At the r2SCAN+rVV10 level, P6/mmm YSi2(10-11) on P63mc AlN(11-20) shows a shortest distance across the interface of 1.82 Å and an interface dipole potential step ΔV of 0.516 eV.
At the r2SCAN+rVV10 level, the Fm-3m Pt(111)/Fm-3m RbBr(100) interface (remark: this method failed a lab check: work of separation) shows a W_sep of 0.568 J m-2.
According to r2SCAN+rVV10, the Pm-3m FeRh(100)/C2/m Ga₂O₃(100) interface (remark: this method failed a lab check: work of separation) has a W_sep of 1.77 J m-2.
According to r2SCAN+rVV10, single-layer MoS₂ in contact with Ta(111) (remark: the sheet didn't stay whole) has a rigid work of separation of 2.14 J m-2, a vertical separation dz at the interface of 1.89 Å, a WF of the contact of 3.89 eV and a vacuum level change (sheet-covered minus bare surface) of 0.846 eV.
At the r²SCAN level, NaPaN₂ in #166 shows an exothermicity of the reaction with Mg(s) of 0.58 eV per Mg atom and a relative mass increase Δm/m0 for the first Mg uptake step of 5.2 %.
According to r2SCAN+rVV10 with HSE06 band edges, a Pnma CaTiO₃(010)/I4₁/amd TiO₂(112) stack, fit 2 has a valence band offset ΔEv (positive if lower in TiO₂) of 0.540 eV and a conduction band offset ΔEc (positive if lower in TiO₂) of 0.875 eV.
According to r2SCAN+rVV10, the Fm-3m Ba₂MgWO₆(100)/Fm-3m NiO(100) interface has a W_sep of 2.34 J m-2, a shortest distance across the interface of 2.04 Å and an interface dipole potential step ΔV of -0.208 eV.
At the r2SCAN+rVV10 with HSE06 band edges level, an I4/mmm Sr₂ZnN₂(001)/F-43m GaP(100) stack shows a valence band offset ΔEv (positive if lower in GaP) of 0.0529 eV and a conduction band offset ΔEc (positive if lower in GaP) of -0.539 eV.
At the r2SCAN+rVV10 level, I-42d SiO2(001) on I4/mcm Ba3SiO5(001), fit 3 shows a W_sep of 1.65 J m-2, a shortest distance across the interface of 1.58 Å and an interface dipole potential step ΔV of 2.85 eV.
At the r²SCAN level, Ti₆SnC₃ in #194 shows a ρ of 5.29 g/cc, a cohesive energy of 6.15 eV atom⁻¹ and a density of states at the Fermi energy of 0.564 per eV per atom.
According to r2SCAN+rVV10, W(110) on Ta-ended Ta2N(0001) (ε-Fe2N structure) has a W_sep of 6.84 J m-2, a work of adhesion (limited to the metal's work of cohesion) of 6.84 J m-2, an equilibrium wetting angle θeq of 41.6 ° and a film–substrate separation of 2.27 Å.
According to r2SCAN+rVV10, the Fm-3m Pt(111)/F-43m ZnS(111)B interface, fit 4 has a shortest distance across the interface of 2.38 Å.
According to r2SCAN+rVV10, the Pnma SrNbO₃(010)/Pm-3m NbRh₃(100) interface has a W_sep of 3.76 J m-2, a shortest distance across the interface of 2.09 Å and a contact potential difference Φ(SrNbO₃) − Φ(NbRh₃) of -3.05 eV.
At the r2SCAN+rVV10 with HSE06 band edges level, a Pnnm Pd₂B(101)/Cm ScAl₃N₄(010) [wurtzite (11-20)] stack (remark: this method failed a lab check: a barrier's change between two metals on one substrate) shows an n-type barrier height of 2.79 eV and a p-type barrier height of 2.25 eV.
At the r2SCAN+rVV10 with HSE06 band edges level, a Fm-3m LiI(100)/Pm-3m RbGeI₃(100) stack shows a valence band offset ΔEv (positive if lower in RbGeI₃) of -1.47 eV and a conduction band offset ΔEc (positive if lower in RbGeI₃) of 3.14 eV.
According to r2SCAN+rVV10, the Fm-3m Pb(110)/P4₂/mnm GeO₂(110) interface has a shortest distance across the interface of 2.34 Å and an interface dipole potential step ΔV of -2.19 eV.